MACE-MPA-0 (machine-learned potential) gives Mn4FeRu3Ni4Al4 [P-43m] a formation energy of -0.4 eV/atom. r2SCAN+SOC gives orthorhombic Zr3Ta5N8 [Amm2] a formation energy of -1.4 eV/atom. r2SCAN+D3(BJ) predicts that rhombohedral LaH2I [R-3m] has a formation energy of -1.2 eV/atom. RPA@r2SCAN gives tetragonal SrNbAsO2 [P4/mmm] a formation energy of -1.9 eV/atom. r²SCAN predicts that tetragonal AgSc3As2Te2 [P-4m2] has a formation energy of -1.0 eV/atom. TM predicts that V2Sn3S6Se4 [P3m1] (remark: doubtful: it includes the strain energy of another functional's geometry) has a formation energy of -0.6 eV/atom. vdW-DF-C09 gives orthorhombic SrPt2Zn3 [Cmcm] (remark: doubtful: it includes the strain energy of another functional's geometry) a formation energy of -0.6 eV/atom. LDA gives orthorhombic ScSeF [Pmmn] (remark: doubtful: it includes the strain energy of another functional's geometry) a formation energy of -2.7 eV/atom. SCAN predicts that tetragonal RuPtNi3Al5 [P4mm] (remark: doubtful: it includes the strain energy of another functional's geometry) has a formation energy of -0.9 eV/atom. SevenNet-0 (machine-learned potential) predicts that orthorhombic La3Pd4Hg4 [Immm] has a formation energy of -0.6 eV/atom. r2SCAN+rVV10 gives rhombohedral Sb2SSe2 [R3m] (remark: doubtful: it includes the strain energy of another functional's geometry) a formation energy of -0.3 eV/atom. MACE-MPA-0 (machine-learned potential) gives monoclinic Mg3Y2Co2 [C2/m] a formation energy of -0.1 eV/atom. GGA-PBEsol predicts that cubic PtCuGaMg [F-43m] has a formation energy of -0.5 eV/atom. HSE06 predicts that tetragonal Pd6BiTe2 [I4mm] has a formation energy of -0.5 eV/atom. HSE06 gives hexagonal LaPt2Ga [P63/mmc] (remark: doubtful: it includes the strain energy of another functional's geometry) a formation energy of -1.2 eV/atom. optB88-vdW gives NbIrCo2 [Amm2] (remark: doubtful: it includes the strain energy of another functional's geometry) a formation energy of -0.3 eV/atom. RPA@PBEsol predicts that orthorhombic TiNbMoCo [Imm2] (remark: doubtful: it includes the strain energy of another functional's geometry) has a formation energy of 0.0 eV/atom. MS-PBEl gives Zn2SnGeAs4 [Ama2] (remark: doubtful: it includes the strain energy of another functional's geometry) a formation energy of -0.1 eV/atom. BLYP gives monoclinic Mg2Cu3ZnS6 [P2/m] (remark: doubtful: it includes the strain energy of another functional's geometry) a formation energy of -0.6 eV/atom. optB86b-vdW predicts that Ca3CdNb2O9 [P-3m1] (remark: doubtful: it includes the strain energy of another functional's geometry) has a formation energy of -2.8 eV/atom. LDA gives orthorhombic Mn2Al3Ga3 [C222] (remark: doubtful: it includes the strain energy of another functional's geometry) a formation energy of -0.1 eV/atom. SevenNet-l3i5 (machine-learned potential) predicts that rhombohedral GeSc2Te4 [R3m] (remark: doubtful: it includes the strain energy of another functional's geometry) has a formation energy of -0.9 eV/atom. HSE06 gives trigonal Zr6Ge2N [P-31m] a formation energy of -0.6 eV/atom. GGA-PBEsol gives rhombohedral C6H12N3OP [R3m] (remark: doubtful: it includes the strain energy of another functional's geometry) a formation energy of -0.2 eV/atom.